Calculated properties

YZnAsO in R-3m, neutral interstitial O, 32-atom cell, from the pure elements
functional: MACE-MPA-0 (machine-learned potential)
defect formation energy: -2.5 eV

CaNi4Al8 in C2/m, neutral Al vacancy (14-fold site), 26-atom cell, from the pure elements
functional: r²SCAN+rVV10
defect formation energy: 2.0 eV

SrZn3Sb3 in R-3, neutral interstitial Zn, 28-atom cell, from the pure elements
functional: DFT (PBEsol)
defect formation energy: -0.3 eV

NbW2MoS8 in Imm2, neutral vacancy on the S sublattice (site 2 of 4), 24-atom cell, from the pure elements
functional: r²SCAN+D3(BJ)
defect formation energy: 3.0 eV

V6Mo5Ir in Immm, neutral vacancy on the vanadium sublattice (8-fold site), 24-atom cell, from the pure elements
functional: r2SCAN meta-GGA
defect formation energy: 3.8 eV

ordered Sc0.5Al0.5N in Pm, neutral vacancy on the Al sublattice (site 4 of 4), 32-atom cell, from the pure elements
functional: WC
remark: doubtful: it includes the strain energy of another functional's geometry
defect formation energy: 8.5 eV

Hf2ZrGeO8 in I-42m, neutral vacancy on the O sublattice (3-fold site), 24-atom cell, from the pure elements
functional: DFT-LDA
remark: doubtful: it includes the strain energy of another functional's geometry
defect formation energy: 7.0 eV

tr6-CaSi2, neutral vacancy on the Si sublattice (site 1 of 2), 24-atom cell, Si-rich
functional: optB86b-vdW
remark: doubtful: it includes the strain energy of another functional's geometry
defect formation energy: 1.0 eV

GaGe2Sb in I-42d, neutral Ga-on-Ge antisite, 32-atom cell, from the pure elements
functional: optB88-vdW
remark: doubtful: it includes the strain energy of another functional's geometry
defect formation energy: 0.0 eV

TaNb2WP4 in Pmm2, neutral Nb on the W site, 32-atom cell, from the pure elements
functional: GAM
remark: doubtful: it includes the strain energy of another functional's geometry
defect formation energy: -1.3 eV

Pt3Pd5 in R-3m, neutral Pt on the Pd site (site 1 of 3), 32-atom cell, Pt-rich
functional: DFT (PBEsol)
defect formation energy: -0.1 eV

MoRu4Al3 in P4/mmm, neutral Mo vacancy, 32-atom cell, from the pure elements
functional: DFT (PBEsol)
defect formation energy: 3.9 eV

ZrCoPt2 in P4/mmm, neutral vacancy on the Zr sublattice, 32-atom cell, from the pure elements
functional: r2SCAN meta-GGA
defect formation energy: 3.7 eV

FePt4Pd4 in I4/mmm, neutral interstitial C, 27-atom cell, from the pure elements
functional: PET-OMat-S (machine-learned potential)
defect formation energy: 1.2 eV

ScPt12Sn3 in P4/mmm, neutral Sn vacancy (site 2 of 2), 32-atom cell, from the pure elements
functional: PET-MAD-S 1.6 (machine-learned potential)
defect formation energy: 2.3 eV

Zr2C in P-3m1, neutral vacancy on the C sublattice, 27-atom cell, C-rich
functional: TM
remark: doubtful: it includes the strain energy of another functional's geometry
defect formation energy: 2.7 eV